Formula  Symmetry  Functional  Remark  Energy of mixing from ScAl3N4 and ScB3N4 in the Pm structure [meV/atom]
ScAl2BN4  Pm, monoclinic  DFT-PBEsol  doubtful: the cell and its end members may not have kept one structure  154.1